Within DFT (PBEsol), the band of the rock of AsH2 bonded to Si (one mode per cell) at the reacting site after the step AsH3(g) → AsH2* + H* (at the two atoms of one dimer (bare Si and bare Si)) on bare Si(001)-2×1 (2.4 nm² supercell) (remark: not checked against measurements; the product may have lower forms) is found to have an infrared intensity per cell for polarization perpendicular to the surface of 2.8 km/mol.
Within CCSD(T) with measured sublimation enthalpies and rev-vdW-DF2's formation energy of the solid, the reaction 2 MoOCl4(g) + 2 SiH3CH3(g) → MoSi2(s) + MoO2Cl2(g) + 3 Cl2(g) + 3 H2(g) + 2 CH3(g) is found to have a 298 K reaction enthalpy of 6.98 eV.
One impact of a neutral 75 eV Ar atom on pristine molybdenum (110) surface (0° off normal, aimed 0.1 Å from the center of the most open top-layer hollow, initial line of flight 1.56 and 1.72 Å from two top Mo atoms, T<sub>sub</sub> = 0 K, depth w.r.t. the uppermost host atom (+ below, − above)) was studied in r2SCAN molecular dynamics (remark: one trajectory, not a mean), where its potential energy gained by the system at time 22.1 fs equals 23.41 eV, its potential energy gained by the system at time 26.4 fs equals 24.32 eV, its potential energy gained by the system at time 30.4 fs equals 44.99 eV, its potential energy gained by the system at time 68.8 fs equals 26.59 eV, its potential energy gained by the system at time 163.4 fs equals 41.00 eV and its potential energy gained by the system at time 225.9 fs equals 34.20 eV.
Within r2SCAN meta-GGA, the P-4m2 phase of Si<sub>3</sub>Ge with magnesium substituted for 2.08% of its silicon atoms (7.5×10²⁰ dopants per cm³) (chemically ordered alloy, neutral supercell dopants, site coordinated by 2 Si + 2 Ge, host r2SCAN lattice constants, mm2 site symmetry, SOC neglected) (remark: not checked against measurements; its carriers are neither clearly free nor bound; the valence band edge is ill-defined) is found to have a doping shift ΔE<sub>v</sub> of the lowest-energy component of the split VB edge of -0.651 eV, a spectral weight of the lowest sublevel of the split valence band edge of 10 %, a doping-induced shift of the second-lowest sublevel of the split valence band edge of -0.586 eV, a spectral weight (SW) of the second lowest of the levels split from the top of the valence band of 11 %, a change on doping of the energy of the third-lowest level split off the valence band edge of 0.259 eV and a spectral weight of the third-lowest component of the split valence band edge of 76 %.
Within RPBE ΔSCF on r2SCAN+rVV10 geometries, a C atom (in CH3; bonded to 3 H, and to Al of the surface) of the adsorbed product of the step AlMe3 → AlMe2* + Me* on pristine aluminum (111) substrate (areal coverage of 0.91 per square nanometer) (remark: not checked against measurements; the product may have lower forms) is found to have a C 1s CLS (reference: C bonded to 3 H and Al in TMAl gas, WF of the adsorbate-free surface added) of -2.32 eV.
ZrO2 (P42/nmc) (tetragonal structure, in tension along [100], other stresses relaxed) was studied in r2SCAN meta-GGA, where its lateral strain normal to both the tensile axis and [010] at 1% elongation equals -0.1 %.
Within DD-r2SCAN, Ge at the Si position paired with Sn at the Si position in quartz (silicon dioxide) (No. 154) (μ<sub>tot</sub>(q = 0) = 0 μB, μ<sub>tot</sub>(q = -1) = 1 μB) (remark: the same atoms are lower as another defect) is found to have a mass-weighted displacement ΔQ between charge states 0 and -1 of 6.03 amu^½ Å and a peak atomic displacement for the 0/-1 charge-state pair of 0.69 Å.
Within transition-state theory on HSE06-D3(BJ)//r2SCAN+rVV10 with a ωB97M-V cluster correction, the etch step (*N)2(*NH)Ge(NH2) + HF(g) + H2O(g) → (*N)2(*NH)GeF + H2O(g) + NH3(g) (HF replacing NH2, with H2O as the proton's relay; Ge in place of the reacting Si atom) on β-phase Si<sub>3</sub>N<sub>4</sub> (0001) surface functionalized with NH<sub>2</sub> at 6.0 groups/nm² and NH at 6.0 groups/nm² (1.50 nm² supercell) (remark: r2SCAN+rVV10 missed its lab check on barriers) is found to have a common logarithm of the rate coefficient in s⁻¹ for crossing the barrier from the adsorbed state at 25 °C of -4.8, a common logarithm of the rate coefficient in s⁻¹ for crossing the barrier from the adsorbed state at 250 °C of 2.8 and a common logarithm of the rate coefficient in s⁻¹ for crossing the barrier from the adsorbed state at 600 °C of 6.8.
Rh diffusing interstitially in tantalum mononitride (No. 187) was studied in PBEsol on r2SCAN geometries (remark: not checked against measurements), where its E<sub>m</sub> in the (001) plane equals 2.42 eV, its E<sub>m</sub> (3D), upper bound equals 3.88 eV and its highest saddle-point energy along the Rh diffusion path relative to bulk Rh equals 13.37 eV.
Within r2SCAN meta-GGA, diffusion of Y-site Ca via Y vacancies in cubic yttrium(III) oxide (path: the lowest for long-range travel, charge -4) (remark: the pair may not be bound; a rival form or path lies close; not checked against measurements) is found to have a lowest principal value of the migration dipole tensor, P<sub>saddle</sub> − ⟨P<sub>ground</sub>⟩ with the ground state averaged over its orientations (positive when it dilates the lattice) of -8.7 eV, a middle eigenvalue of ΔP = P<sub>saddle</sub> − ⟨P<sub>ground</sub> state⟩, with ⟨ ⟩ the average over orientations (positive for lattice expansion) of -0.3 eV and a maximum eigenvalue of the elastic dipole difference P<sub>saddle</sub> − ⟨P<sub>gs</sub>⟩, with ⟨ ⟩ the average over orientations (positive = expansive) of 5.2 eV.
Within DFT (PBEsol), (Ga, Lu)-codoped w-AlN with Ga on 4.17% and Lu on 4.17% of cation sites (zero external stress, single Al<sub>44</sub>Ga<sub>2</sub>Lu<sub>2</sub>N<sub>48</sub> SQS cell, concerted ferroelectric switching via layered hexagonal geometry) (remark: the same calculation in r2SCAN+rVV10 missed its lab check; real films switch at far lower fields) is found to have an intrinsic coercive field for forward switching, from the steepest slope of the energy path of 26.6 MV/cm and an E<sub>c</sub> (intrinsic, max. path slope, backward) of 27.0 MV/cm.
one O atom on free-standing graphene with a six-atom hole (one ring) whose 6 rim atoms are replaced by O was studied in HSE06-D3(BJ) on r2SCAN+rVV10 geometries (remark: r2SCAN+rVV10 missed the one such barrier measured; the top is that of leaving the landing site, not of the opening itself; assumes that the spin changes freely; changing places with one of the sheet's atoms may be far easier; partly strain, at r2SCAN+rVV10's lattice constant), where its permeation barrier across the sheet relative to the landing site equals 3.20 eV.
Cr in an interstitial position in B-niobia (No. 15) was studied in r2SCAN with HSE06 band edges (remark: a lower state may be missing; a further charge may be stable), where its maximum stable charge state equals 6 e and its lowest stable charge state equals 0.00 e.
Within PBEsol ΔSCF on r2SCAN+rVV10 geometries, a Hf atom (bonded to 4 Cl, and to C of the surface) of intact adsorbed HfCl4 on bare 4H-SiC(11-20) (areal coverage of 0.93 per square nanometer) (remark: not checked against measurements; less sure, as electrons probably drifted into a level that the hole pulls down; less sure for a transition metal in a compound) is found to have a Hf 4f7/2 binding energy shift relative to Hf bonded to 4 Cl in gas-phase HfCl<sub>4</sub> of -1.69 eV.
Be on Ga's site next to a vacancy of Ga in wurtzite GaN (P63mc) (net spin 2 μB at charge 0 and 3 μB at charge -1) was studied in HISS (remark: the same atoms are lower as another defect; may be a broken-symmetry spin state; the spin is unsure), where its mass-weighted displacement ΔQ between charge states 0 and -1 equals 1.96 amu^½ Å and its peak atomic displacement for the 0/-1 charge-state pair equals 0.17 Å.
Within HSE06 on r2SCAN geometries, a hydroxyl's H at an O vacancy holding two H (charge +2) in amorphous In-Ga-Zn oxide (In:Ga:Zn = 1:1:2) (remark: such values missed their lab check, which had only other elements; a learned potential made the glass; some sites include a lasting rearrangement of the glass) is found to have a ²H C_Q magnitude (mean of 8 sites) of 0.260 MHz, a ²H C_Q magnitude (min. of 8 sites) of 0.202 MHz, an unsigned quadrupolar coupling C_Q of the ²H nucleus, greatest value among 8 sites of 0.308 MHz and a 1σ spread in the magnitude of C_Q(²H) across 8 sites of 0.043 MHz.